Task: estimate the rVV10+SOC result for Ta2Pt2Se5Te3 [No. 156].
Answer: DOS within ~0.4 eV of E_F 0.489 states/eV per atom

Q: What does r2SCAN meta-GGA give for Cu7S5SeTe [R3m] (at 12 GPa)?
A: The DOS within ~0.4 eV of E_F is 0.612 states/eV per atom.

Q: What does DFT (PBEsol) give for HfTiZr2Ta4Ge4 [No. 99] (-2% uniaxial strain along [100])?
A: The DOS within ~0.4 eV of E_F is 0.527 states/eV per atom, the strain energy per atom is 1.411 meV/atom and the uniaxial stress (tension positive) is -1.115 GPa.

Task: estimate the rVV10 result for Zr5Se6Te4 [P-3m1].
Answer: DOS within ~0.4 eV of E_F 0.298 states/eV per atom

Task: estimate the DFT (PBEsol) result for CoPt7Ge4 [Pm] (+3% biaxial strain in the (001) plane).
Answer: DOS within ~0.4 eV of E_F 0.412 states/eV per atom, strain energy per atom 14.83 meV/atom and mean in-plane normal stress in the tension-positive convention 5.290 GPa

Task: estimate the MS1 result for InGa6As5Bi2 [Imm2] (+2.25% biaxial strain in the (001) plane).
Answer: DOS within ~0.4 eV of E_F 0.073 states/eV per atom

Q: What does BEEF-vdW give for Pt6Cu3AlIn2 [No. 12]?
A: The DOS within ~0.4 eV of E_F is 0.253 states/eV per atom.

Q: What does AM05 give for anticotunnite Mg2Ge (-0.8% biaxial strain in the (001) plane)?
A: The DOS within ~0.4 eV of E_F is 0.226 states/eV per atom.